Computed values

rhombohedral Tl₃Sc₃PaS₈ (space group R3̄m, #166), evaluated at temperature T = 300 K | r²SCAN+rVV10 | cubic forces at classical thermal displacements percent of harmonic: 18 | four phonon percent of heat carrying phonons scattering: 21 | tunnelling percent of conductivity: 15